DFT results

formula; space group; method; result
Zn3RhSc3Ge2; #189; r2SCAN meta-GGA; "field gradient Vzz (Zn) -3.29 ×10²¹ V/m²; field gradient's asymmetry (Zn) 0.73; quadrupole coupling size (Zn) 9.70 MHz; highest NQR line (Zn) 2.68 MHz; field gradient Vzz (Ge) -7.11 ×10²¹ V/m²; field gradient's asymmetry (Ge) 0.00"
Al2PdIrNi2Ti2; #115; r2SCAN meta-GGA; "field gradient Vzz (Ti) -1.39 ×10²¹ V/m²; field gradient's asymmetry (Ti) 0.96; quadrupole coupling size (Ti) 8.29 MHz; highest NQR line (Ti) 1.60 MHz; field gradient Vzz (Pd) -0.54 ×10²¹ V/m²; field gradient's asymmetry (Pd) 0.54"